Calculated properties

| Compound | Symmetry | System | Functional | Remark | Substitutional energy [eV] |
|---|---|---|---|---|---|
| 1T-platinum diselenide | - | substitutional Bi on the Pt site (Bi_Pt), 1/9 substitution | HSE06+D3(BJ) | doubtful: it includes the strain energy of another functional's geometry | 1.92 |
| molybdenum (Mo) | - | Zr substitutional (Zr_Mo), 1/32 substitution | r²SCAN+D3(BJ) | doubtful | -0.20 |
| scheelite strontium tungstate | I4₁/a, no. 88 | substitutional Mn on the W site (Mn_W), 1/8 substitution | DFT-r2SCAN | - | 4.50 |
| GaAl2N2P | P3m1 | Pb substituting for Al (site 3 of 4), 1 in 16 | r²SCAN+SOC | - | 3.84 |